compound & space group & case & functional & theoretical band gap [eV] \\
\hline
GaO (gallium(II) oxide) & Imm2 & -1% strain applied along the [010] axis & DFT-PBEsol & 1.46 \\